DFT results

Crystal  Space group  Functional  Calculated band gap [eV]  expt.
Cs2SiSeS2  C2/m, No. 12  hybrid DFT (HSE06)  3.72  -
PdTi2S4  C2/m, No. 12  hybrid DFT (HSE06)  0.00  -
La2Os2Cl  P63/mmc, No. 194  r2SCAN+rVV10  0.00  -
Ga2S3  P6122, No. 178  hybrid DFT (HSE06)  3.04  Ga2S3 (Cc): band gap 2.8 eV
Sr4BiSe2I  P2/m, No. 10  hybrid DFT (HSE06)  0.64  -
Ba2PdPt3Sb4  P-4m2, No. 115  hybrid DFT (HSE06)  0.00  -
TlInF2  P4mm  hybrid DFT (HSE06)  0.81  -
Na2CeSc2Se6  C2/m, No. 12  hybrid DFT (HSE06)  1.92  -
KGdSe2  R-3m, No. 166  hybrid DFT (HSE06)  2.76  -
CsGdZnSe3  Cmcm, No. 63  hybrid DFT (HSE06)  3.04  -
KTaP2O6(P2O7)  P212121, No. 19  DFT (r2SCAN)  4.32  -
Y5BiTe4  Immm, No. 71  r2SCAN+rVV10  0.00  -